Computed values

formula & case & method & remark & oxygen-17 quadrupolar coupling C_Q [MHz] \\
\hline
low-density amorphous InGaZnO$_{4}$ (4.75 g/cm³) & O atom (bonded to 2 In and 1 Zn; 2.92 Å from the defect) at an O vacancy (charge 0; the missing O was bonded to 2 In, 1 Ga and 1 Zn; nearest metals Zn at 1.8 Å, Ga at 1.9 Å, In at 2.6 Å, In at 2.6 Å and Ga at 3.3 Å) & LAK on r2SCAN geometries & such values missed their lab check; a learned potential made the glass; the sign means little, as η is near 1 & 4.80 \\